Computed values

initially clean Cu(111) with 4.6 Cl atoms added per nm², recoil ejection of Cl from the surface, 3.74 eV Cl recoil perpendicular to and away from the surface, outermost site, 3 Cl–Cu surface bonds, cell area 0.66 nm², 0 K, one run / r²SCAN molecular dynamics / kinetic energy of the Cl along the normal (at 13.36 fs): 3.05 eV / kinetic energy of the Cl along the normal (at 25.07 fs): 2.25 eV / kinetic energy of the Cl along the normal (at 42.01 fs): 1.43 eV / kinetic energy of the Cl along the normal (at 63.47 fs): 0.88 eV / kinetic energy of the Cl along the normal (at 85.17 fs): 0.67 eV
chlorinated monoclinic HfO2(-111), with 2.3 terminal Cl and 6.9 bridging Cl per nm², recoil ejection of Cl from the surface, kick 25° from the outward normal at a random open azimuth to the Cl atom, which has 1 Cl-Hf bond to the surface and is outermost, 1.31 nm² cell at 0 K, one trajectory after a recoil of 6.091 eV / r²SCAN molecular dynamics (remark: the fragment may still share charge with the slab where its flight was stopped) / kinetic energy of the Cl along the normal (at 10.93 fs): 4.19 eV / kinetic energy of the Cl along the normal (at 21.52 fs): 3.24 eV / kinetic energy of the Cl along the normal (at 35.42 fs): 2.39 eV / kinetic energy of the Cl along the normal (at 48.72 fs): 1.87 eV / kinetic energy of the Cl along the normal (at 65.76 fs): 1.47 eV / kinetic energy of the Cl along the normal (at 83.97 fs): 1.27 eV